{"formula": "interstitial F at the coincidence interface of tetragonal MoSi2(110) with N-terminated wurtzite AlN(000-1)", "case": "ground-state solute site, one solute per 0.71 nm² of interface, lattice-matched at 4:9 surface cells with a 0.1° twist, AlN strained by -2.8% and -3.1%", "xc": "DFT-r2SCAN", "remark": "an idealized interface, with no sites tried inside the AlN", "d_min(F-Si) at the F solute [Å]": 1.65, "net atomic charge of the F solute (Bader) [e]": -0.95, "Voronoi cell volume of the F solute [Å3]": 14.4}